With hybrid DFT (HSE06), we obtain for monoclinic Ga$_{4}$SiO$_{8}$ (C2/m, No. 12) a calculated E$_{gap}$ of 4.60 eV.

With hybrid DFT (HSE06), we obtain for Bi8CuIn3Nb4O28 (P1) a calculated E$_{gap}$ of 1.95 eV.

With hybrid DFT (HSE06), we obtain for orthorhombic BiOS (Cmce, No. 64) a calculated E$_{gap}$ of 1.08 eV.

Calculations on Bi3ScO6 (R-3) with hybrid DFT (HSE06) yield a calculated E$_{gap}$ of 3.14 eV.

Calculations on monoclinic Y$_{2}$Ba$_{2}$O$_{5}$ (C2/m, No. 12) with hybrid DFT (HSE06) yield a calculated E$_{gap}$ of 4.35 eV.

With DFT (r2SCAN), we obtain for hexagonal Cd$_{4}$HoCa (P6/mmm, No. 191) (remark: 4f levels left out) a calculated E$_{gap}$ of 0.00 eV.

With r²SCAN-L, we obtain for rhombohedral Al$_{3}$VZr$_{2}$ (R-3m, No. 166) a calculated E$_{gap}$ of 0.00 eV.

With hybrid DFT (HSE06), we obtain for tetragonal CuBaTe$_{2}$ (P4/nmm, No. 129) a calculated E$_{gap}$ of 0.00 eV.